First-principles data

| crystal | system | theory | remark | result |
|---|---|---|---|---|
| O(2×1)/W(110) with threefold-hollow adsorption at θ_O = 0.5 | C atom (in CH2O; bonded to H and O, and to W of the surface) of reacted HCOOH (split into CH2O (on W) and O (on W)), coverage 0.88 per nm² | RPBE ΔSCF on r²SCAN+rVV10 geometries | not checked against measurements; other products may be lower | vacuum-referenced C 1s BE shift (WF of the adsorbate-free surface added) from C coordinated to H and 2 O in HCOOH vapor -6.25 eV |
| HfO<sub>2</sub>(-111) (monoclinic, hydroxylated, 2.3 terminal OH + 2.3 bridging OH + 2.3 H<sub>2</sub>O per nm²) | C atom (bonded to 2 C and N) of intact adsorbed aniline, coverage 0.76 per nm² | r²SCAN ΔSCF on r²SCAN+rVV10 geometries | not checked against measurements | C 1s binding energy shift vs. C bound to N and 2 C in gaseous aniline -0.31 eV; initial-state part of the C 1s shift (relative to C bonded to N and 2 C in gaseous aniline) 0.83 eV; final-state (screening) part of the C 1s shift (relative to C bonded to N and 2 C in gaseous aniline) -1.14 eV |
| gaseous fluorodimethylaluminium (AlMe2F) | C atom (bonded to 3 H and Al; one of 2 alike), isolated molecule | CCSD(T) with a fixed core hole on r²SCAN+rVV10 geometries | its lab check passed, but lacked some of these elements | C 1s binding energy shift relative to C bonded to 4 H in gas-phase CH<sub>4</sub> -0.95 eV |
| α-cristobalite SiO<sub>2</sub> (101) with a trimethylsiloxy grafting density of 2.4 nm⁻² and a surface OH density of 2.4 nm⁻² | C atom (in a molecule with no bond to the surface; bonded to H and 2 C; one of 4 alike) of intact adsorbed benzotriazole, coverage 0.61 per nm² | r²SCAN ΔSCF on r²SCAN+rVV10 geometries | not checked against measurements; one of several forms of this termination | core-level C 1s binding-energy shift (relative to C bonded to H and 2 C in gaseous benzotriazole, a mean over 4 such atoms) -0.69 eV; initial-state part of the C 1s shift (relative to C bonded to H and 2 C in gaseous benzotriazole, a mean over 4 such atoms) 0.07 eV; final-state (screening) part of the C 1s shift (relative to C bonded to H and 2 C in gaseous benzotriazole, a mean over 4 such atoms) -0.76 eV |
| hydroxylated α-Al<sub>2</sub>O<sub>3</sub>(0001) surface with 15.3 bridging OH groups per nm² | C atom (bonded to 3 H and C; one of 2 alike) of intact adsorbed Mg(EtCp)2, coverage 0.73 per nm² | PBEsol ΔSCF on r²SCAN+rVV10 geometries | not checked against measurements; partly dissociated, with a bond stretched by over 18% | core-level C 1s binding-energy shift (relative to C bonded to 3 H and C in gaseous Mg(EtCp)2, a mean over 2 such atoms) -2.13 eV |
| β-Si3N4(0001) with 6.0 NH2 and 6.0 NH per nm² | C atom (in C8H20N3W; bonded to N and 3 C; one of 2 alike) of the adsorbed product of the step N-W(NtBu)2(NMe2)* + NH3 → N-W(NtBu)2(NH2)* + HNMe2 (earlier: W(NtBu)2(NMe2)2 binds at N-H and loses NMe2 as HNMe2), coverage 0.67 per nm² | PBEsol ΔSCF on r²SCAN+rVV10 geometries | not checked against measurements; the product may have lower forms | core-level C 1s binding-energy shift (relative to C bonded to N and 3 C in gaseous W(NtBu)2(NMe2)2) -0.87 eV |
| adsorbate-free Si(111) (2×2) surface with adatoms and rest atoms | C atom (bonded to H and 2 C; C-C 1.36 to 1.49 Å) of intact adsorbed aniline, coverage 0.65 per nm² | r²SCAN ΔSCF on r²SCAN+rVV10 geometries | not checked against measurements; the real surface's full reconstruction is left out | core-level C 1s binding-energy shift (relative to C bonded to H and 2 C in gaseous aniline, 1.39 and 1.40 Å from its heavy neighbours) -1.51 eV; initial-state part of the C 1s shift (relative to C bonded to H and 2 C in gaseous aniline, 1.39 and 1.40 Å from its heavy neighbours) 0.56 eV; final-state (screening) part of the C 1s shift (relative to C bonded to H and 2 C in gaseous aniline, 1.39 and 1.40 Å from its heavy neighbours) -2.07 eV |
| hydroxyl-covered monoclinic ZrO<sub>2</sub>(001) with a bridging OH density of 7.5 × 10¹⁴ cm⁻² | C atom (in C3H9Si; bonded to 3 H and Si; one of 3 alike) of the adsorbed product of the step O-H* + SiMe3(NMe2) → O-SiMe3* + HNMe2, coverage 0.93 per nm² | r²SCAN ΔSCF on r²SCAN+rVV10 geometries | not checked against measurements; the product may have lower forms | C 1s core-level shift relative to C bonded to 3 H and one Si in gas-phase SiMe3(NMe2) -0.75 eV; ΔBE_initial(C 1s) vs. C bonded to 3 H and Si in SiMe3(NMe2)(g) 0.26 eV; C 1s final-state shift relative to C bonded to 3 H and Si in gas-phase DMATMS -1.01 eV |
| Mo(110) (clean surface) | C atom (bonded to H, 2 C and Ru; one of 4 alike) of intact adsorbed (2,4-dimethylpentadienyl)(ethylcyclopentadienyl)ruthenium, coverage 0.89 per nm² | PBEsol ΔSCF on r²SCAN+rVV10 geometries | not checked against measurements; partly dissociated, with a bond stretched by over 18%; a charge-transfer final state, so the main line may lie higher | core-level C 1s binding-energy shift (relative to C bonded to H, 2 C and Ru in gaseous Ru(EtCp)(dmpd), a mean over 4 such atoms, after adding the adsorbate-free surface's work function) -0.53 eV |
| Ru(0001)-(2×2) with 0.25 ML of O in hcp sites | C atom (bonded to 3 H and N; one of 8 alike) of intact adsorbed Ti(NMe2)4, coverage 0.99 per nm² | RPBE ΔSCF on r²SCAN+rVV10 geometries | not checked against measurements | core-level C 1s binding-energy shift (relative to C bonded to 3 H and N in gaseous Ti(NMe2)4, a mean over 8 such atoms, after adding the adsorbate-free surface's work function) -0.54 eV |
| Cu(111) (clean surface) | C atom (bonded to O and Ru, and to Cu of the surface; one of 2 alike) of intact adsorbed RuCpEt(CO)2, coverage 1.14 per nm² | r²SCAN ΔSCF on r²SCAN+rVV10 geometries | not checked against measurements | core-level C 1s binding-energy shift (relative to C bonded to O and Ru in gaseous RuCpEt(CO)2, after adding the adsorbate-free surface's work function) -1.90 eV; initial-state part of the C 1s shift (relative to C bonded to O and Ru in gaseous RuCpEt(CO)2, after adding the adsorbate-free surface's work function) 1.21 eV; final-state (screening) part of the C 1s shift (relative to C bonded to O and Ru in gaseous RuCpEt(CO)2, after adding the adsorbate-free surface's work function) -3.11 eV |
| bare AlN(10-10) surface | C atom (in C4H10Ga; bonded to 2 H, C and Ga; one of 2 alike) of reacted GaEt3 (split into C4H10Ga (on Al and N) and C2H5 (on Al)), coverage 1.08 per nm² | HSE06 ΔSCF on r²SCAN+rVV10 geometries | not checked against measurements; other products may be lower | C 1s XPS binding-energy shift relative to C bonded to 2 H, C and Ga in gas-phase TEG -0.17 eV |
| bare Ge(100), with buckled dimers (p(2×2)) | C atom (bonded to H, O and 2 C) of intact adsorbed AlMe2(OiPr), coverage 0.78 per nm² | r²SCAN ΔSCF on r²SCAN+rVV10 geometries | not checked against measurements | ΔBE(C 1s) vs. C bonded to H, O and 2 C in AlMe2(OiPr)(g) -0.64 eV; initial-state part of the C 1s shift (relative to C bonded to H, O and 2 C in gaseous AlMe2(OiPr)) 1.12 eV; final-state part of the C 1s core-level shift relative to C bonded to H, O and 2 C in gas-phase AlMe2(OiPr) -1.76 eV |
| Co(0001) (clean surface) | C atom (bonded to 3 H and C) of intact adsorbed BuNH2, coverage 1.19 per nm² | RPBE ΔSCF on r²SCAN+rVV10 geometries | not checked against measurements; the hole is probably overscreened in this small cell | core-level C 1s binding-energy shift (relative to C bonded to 3 H and C in gaseous BuNH2, after adding the adsorbate-free surface's work function) -0.87 eV |
| SiO<sub>2</sub>/4H-SiC(11-20) interface | C atom (bonded to 3 Si at 1.77 to 1.78 Å; 2.0 Å from the defect's centre; 5.3 Å into the 4H-SiC from the interface) at a Si vacancy (charge -3; spin moment 1 μB; 5.3 Å into the 4H-SiC from the interface) in a stack | HSE06 ΔSCF | atoms' shifts narrowly missed their lab check; one small model of the interface; the mean of any spin-split line | C 1s BE shift vs. the same atom without the defect -3.09 eV |
| clean p(2×2)-reconstructed Si<sub>0.5</sub>Ge<sub>0.5</sub>(100) surface with asymmetric dimers | C atom (bonded to 3 H and N; one of 4 alike) of intact adsorbed SiMe2(NMe2)2, coverage 0.82 per nm² | r²SCAN ΔSCF on r²SCAN+rVV10 geometries | not checked against measurements; one random arrangement of the alloy; at best metastable, as a reacted form is lower | C 1s core-level binding energy minus that of C bonded to 3 H and one N in SiMe2(NMe2)2(g) 0.81 eV; ΔBE_initial(C 1s) vs. C bonded to 3 H and N in SiMe2(NMe2)2(g) 1.83 eV; C 1s final-state shift referenced to C bonded to 3 H and N in the free Me2Si(NMe2)2 molecule -1.02 eV |